{"formula": "Au2ZnSnTe4", "sg": "I-42m", "case": "Al substituting for Sn, 1 in 4", "xc": "PET-MAD-S 1.6 (machine-learned potential)", "energy of substitution [eV]": -0.94}